| crystal | space group | case | theory | remark | result |
|---|---|---|---|---|---|
| O interstitial in low-density amorphous InGaZnO<sub>4</sub> (5.24 g/cm³) | - | at a site where it rests at charge 0 as a peroxide ion, with O bonded to Ga at 1.87 Å, Zn at 2.11 Å, and O bonded to Ga at 1.91 Å, In at 2.54 Å, Fermi level at the conduction band minimum, against ½O2 | DFT-HSE06 | a learned potential made the glass; not checked against measurements, and a related check on crystals missed; one site in one model | E<sub>f</sub> (q = 0) 1.19 eV; E<sub>f</sub> (q = -2) -1.16 eV |
| α-quartz SiO<sub>2</sub> | P3<sub>2</sub>21, No. 154 | (N<sub>O</sub>–As<sub>Si</sub>) defect complex, charge state +1, total spin 1/2, approximate point group C1 | DFT-HSE06 | - | total arsenic spin population 0.00 electrons; total nitrogen spin population 0.89 electrons; total oxygen spin population 0.11 electrons; total silicon spin population 0.00 electrons |
| Lu-doped wurtzite AlN with Lu on 16.7% of cation sites | - | zero stress, single Al<sub>40</sub>Lu<sub>8</sub>N<sub>48</sub> SQS, homogeneous polarization switching via the nonpolar h-BN-like phase | r²SCAN+rVV10 | not checked against measurements | switching barrier E<sub>b</sub> 203.2 meV per formula unit; relative energy of the reversed state (initial state = 0, dopants not redistributed) 2.9 meV per formula unit; P<sub>s</sub> along c (ΔP/2) 121.8 μC cm⁻² |
| a-HfO<sub>2</sub> with OH coverage of 6.7 nm⁻² | - | N atom (in C8H25HfN4; bonded to H, 2 C and Hf; donating an H bond to O) of reacted Hf(NMe2)4 (turned into C8H25HfN4 (with H from the slab, on Hf and O)), adsorbed at an areal density of 0.84/nm² | r²SCAN ΔSCF on r²SCAN+rVV10 geometries | not checked against measurements; one small patch, and a learned potential made the glass; other products may be lower | ΔE<sub>B</sub>(N 1s) vs. N bonded to 2 C and 1 Hf in Hf(NMe2)4(g) 1.45 eV; N 1s binding-energy shift excluding final-state relaxation (reference: N bonded to 2 C and Hf in the gas-phase Hf(NMe2)4 precursor) 1.87 eV; part of the N 1s core-level shift arising from screening of the core hole, referenced to N bonded to 2 C and Hf in tetrakis(dimethylamino)hafnium vapor -0.42 eV |